Calculated properties

crystal	space group	functional	remark	energy of mixing from CsF and KF in the Fm-3m structure [meV/atom]
CsKF2	P4/mmm	B3LYP	doubtful: it includes the strain energy of another functional's geometry	58.52
K₃CsF₄	Pm3̄m, No. 221	PBEsol	-	45.89
KCs₃F₄	Pm3̄m, No. 221	PBEsol	doubtful: the cell and its end members may not have kept one structure	32.75